formula, symmetry, system, functional, remark, result
Nb5S2, "I4/mmm, No. 139", "neutral oxygen at an interstitial site, 35-site supercell", DFT (r2SCAN), -, mean density of states in a window of roughly ±0.4 eV centred on E_F 0.618 states/eV per atom
Au3Pt, "P-6m2, No. 187", "silver substituting for platinum, 1 out of 9", DFT (r2SCAN), doubtful, mean density of states in a window of roughly ±0.4 eV centred on E_F 0.411 states/eV per atom
C2N3Nb3V2, "P3m1, No. 156", "neutral vacancy on the vanadium sublattice (next to 3 C and 3 N), 40-site supercell", SCAN+rVV10, -, mean density of states in a window of roughly ±0.4 eV centred on E_F 0.411 states/eV per atom
HfMoSe8Zr2, "C2/m, No. 12", -, r2SCAN-L, -, mean density of states in a window of roughly ±0.4 eV centred on E_F 0.488 states/eV per atom
AlCuPtTi, "F-43m, No. 216", "neutral titanium-on-platinum antisite, 32-site supercell", rev-vdW-DF2, -, mean density of states in a window of roughly ±0.4 eV centred on E_F 0.655 states/eV per atom
Ge4Hf2Ta3, "P2_1/c, No. 14", -, revTPSS, -, mean density of states in a window of roughly ±0.4 eV centred on E_F 0.368 states/eV per atom
bcc gold, -, "substitutional cobalt impurity, with 6.25% cobalt", HSE03, -, mean density of states in a window of roughly ±0.4 eV centred on E_F 0.268 states/eV per atom; spin polarization P close to the Fermi level -4.14 %; net magnetic moment of the simulation cell (spin only) 2.235 μ_B; maximum spin magnetic moment on a single atom 2.135 μ_B
Sc3Te2S2, P-1, -, HSEsol, -, mean density of states in a window of roughly ±0.4 eV centred on E_F 0.255 states/eV per atom